crystal, space group, theory, Debye temperature from elastic constants [K]
trigonal PdTl2F6, #164, DFT-LDA, 213.3